formula, system, method, remark, P–O distance (attacked atom to leaving atom) [angstrom], distance from the molecule-derived Cl to the attacked P site [angstrom], distance between the Cl of the molecule and the transferred H [angstrom], distance d(O–H) between the leaving and transferred atoms [angstrom]
borophosphosilicate glass with three B and two P to 14 Si (modelled as Si28B6P4O75), "reaction P-O + HCl → P-Cl + H-O of one molecule with one P-O bond, at one 1.56 Å bond picked as typical, with the attacked P bonded to 4 O, and the leaving O to 1 P and 1 Si at an angle of 147° to the bond, in the product", r2SCAN+rVV10, the glass is a bond-switching model, 3.56, 2.03, 2.02, 0.97